Sn2 Ta5 Ti1 in P-4m2 by DFT (r2SCAN) → plasma frequency 2.84 eV, rms Fermi velocity 2.29 ×10⁵ m/s, resistivity times mean free path 15.8 ×10⁻¹⁶ Ω m², lowest plasma frequency 2.75 eV, highest plasma frequency 3.01 eV, resistivity times mean free path along best axis 14.4 ×10⁻¹⁶ Ω m²
Cs4Ge(P2S6)2 in C2/c by r2SCAN+rVV10 → distance to the next valence band 0.00 eV
Ag1 Cs1 Te2 Tl1 in C2/m by r2SCAN+rVV10 → states at the Fermi level 0.15 per eV per atom
KGeVSe3 in P21/m by r2SCAN+rVV10 → site moments (V) 1.86 μB
C20H8F12N2O8Ru2 in P-1 by r2SCAN+rVV10 → quadrupole coupling size (Ru) 78.3 MHz, highest NQR line (Ru) 23.3 MHz
Gd1 Ir1 O6 Rb2 in Fm-3m by DFT (r2SCAN) → states at the Fermi level per eV per atom of its element (Gd 5d) 0.088, states at the Fermi level per eV per atom of its element (Gd 4f) 0.041, states at the Fermi level per eV per atom of its element (Ir 5d) 1.79, states at the Fermi level per eV per atom of its element (O 2p) 0.53
Ag1 Cl6 Pt1 in C2/c by r2SCAN+rVV10 → volume 24 Å³ per atom
Ag3Au4Ga4 in P-1 by DFT (r2SCAN) → resistivity times mean free path along worst axis 16.4 ×10⁻¹⁶ Ω m²
Ba2Au4InGe3 in P-4m2 by DFT (r2SCAN) → formation energy -0.6 eV per atom
CsSbS2 in P21/c by r2SCAN+rVV10 shifted to the HSE06 gap → onset of direct absorption at 1 per μm 2.79 eV, calculated onset above band gap 0.17 eV, onset of direct absorption at 10 per μm 3.18 eV, direct absorption at 589 nm 0.00 per μm, efficiency of an ideal solar cell 0.5 μm thick by direct absorption 6.7 %
NbCuZn in I4mm by DFT (r2SCAN) → field gradient Vzz (Nb) 4.13 ×10²¹ V/m², field gradient's asymmetry (Nb) 0.00, quadrupole coupling size (Nb) 31.9 MHz, highest NQR line (Nb) 5.32 MHz, field gradient Vzz (Cu) -1.40 ×10²¹ V/m², field gradient's asymmetry (Cu) 0.00
C3 V4 W2 Zn3 in C2/c by DFT (r2SCAN) → mean Bader basin volume (V) 9.4 Å³, mean Bader basin volume (W) 15.4 Å³, mean Bader basin volume (Zn) 16.2 Å³, mean Bader basin volume (C) 9.8 Å³
Bi1 Ca1 Rh1 in Pnma by DFT (r2SCAN) → field gradient Vzz (Bi) 30.0 ×10²¹ V/m², field gradient's asymmetry (Bi) 0.01, quadrupole coupling size (Bi) 306 MHz, highest NQR line (Bi) 51.0 MHz
Tl2SrUF8 in Pmmm by r2SCAN+U → electrons per atom (filled shells, U 5f) 2.6, band centre from the valence band top (filled shells, U 5f) -1.09 eV, electrons per atom (filled shells, F 2p) 5.6, band centre from the valence band top (filled shells, F 2p) -4.30 eV
As1 Ru1 Sc1 in Ima2 by DFT (r2SCAN) → electrons per atom (filled shells, As 4p) 3.7, band centre from the Fermi level (filled shells, As 4p) -4.50 eV
Sr2PdZn4Ga3 in P-4m2 by DFT (r2SCAN) → shear modulus 27.4 GPa, Young's modulus 71.9 GPa, Poisson ratio 0.31, density 6.24 g/cm³, hydrostatic bulk modulus 64.0 GPa, universal anisotropy index 0.33
Sc1 Zn4 Zr3 in P4/mmm by DFT (r2SCAN) → nearest neighbours (Sc–Zn) 2.86 Å, nearest neighbours (Zr–Zn) 2.88 Å
Ga1 I1 Ni1 O6 in P-31c by DFT (r2SCAN) → mean spins with what they induce (Ni) 2 μB
Li3 O6 Sb1 Zn2 in C2/m by DFT (r2SCAN) → r2SCAN gap without the coupling 3.38 eV
N1 Pt1 Ti1 V2 in P4/mmm by DFT (r2SCAN) → mean Bader charge (Ti) 1.59 e, mean Bader charge (V) 1.21 e, mean Bader charge (Pt) -2.13 e, mean Bader charge (N) -1.88 e
Ir2 Ti1 Y2 in C2/c by DFT (r2SCAN) → calculated band gap with spin-orbit coupling 0.00 eV
Mn1 Se1 Te4 Zn4 in I-4 by r2SCAN+rVV10 → electron density of states mass 0.52 m_e, effective density of conduction states at 300 K 9.5e+18 per cm³, distance to the next conduction band of its spin 0.11 eV, hole mass 0.80 m_e, hole density of states mass 1.8 m_e, effective density of valence states at 300 K 6e+19 per cm³
F6 Pd1 Tl1 in P-1 by DFT (r2SCAN) → sizes of spin moments (with spin-orbit coupling, Pd) 0.60 μB
Ca1 Mg1 Sn1 in P4/nmm by DFT (r2SCAN) → gap slope with pressure -7.0 meV/GPa, calculated gap slope with log volume 0.30 eV, calculated least direct gap slope with log volume 0.66 eV, hydrostatic bulk modulus 43.1 GPa